Fe2Co3Ni2 (R3m), Rh substituting for Co (next to 9 Co and 3 Fe), 16.7% Rh / DFT-r2SCAN (remark: doubtful: two programs disagree under PBEsol) / c-axis length 43.20 Å
alpha-cristobalite GeO2, H replacing O, 1 of 16 replaced / DFT-PBEsol / c-axis length 7.222 Å / avg. dopant–NN distance (2 neighbors) 1.774 Å / volumetric strain based on volume per atom 2.605 %
Cu5Hg2Al (Fmmm) / DFT-r2SCAN / c-axis length 12.56 Å / theoretical density 10.96 g/cc / mean nearest-neighbour distance 2.571 Å / average distance from Al to its 8 nearest neighbors 2.506 Å
RhScLaSi2 (I-4m2), Al replacing Si, 1 of 10 replaced / DFT-r2SCAN / c-axis length 11.23 Å / avg. dopant–NN distance (5 neighbors) 2.635 Å / volumetric strain based on volume per atom 0.927 %
Ti4O5 (I4/m), S replacing O (5-fold site), 1 of 20 replaced / DFT-r2SCAN / c-axis length 4.164 Å / avg. dopant–NN distance (5 neighbors) 2.314 Å / volumetric strain based on volume per atom 2.519 %
TiS2 (I41/amd), Te replacing Ti, 1 of 8 replaced / DFT-PBEsol / c-axis length 9.726 Å / avg. dopant–NN distance (6 neighbors) 2.572 Å / volumetric strain based on volume per atom 4.740 %
Ba4As (I4/m), Eu replacing Ba, 1 of 20 replaced / DFT-PBEsol / c-axis length 4.115 Å / avg. dopant–NN distance (4 neighbors) 3.314 Å / volumetric strain based on volume per atom -1.666 %
chalcopyrite SnCdP2 (I-42d), F replacing P, 1 of 16 replaced / DFT-HSE06 / c-axis length 11.35 Å / avg. dopant–NN distance (4 neighbors) 2.578 Å / volumetric strain based on volume per atom -1.751 %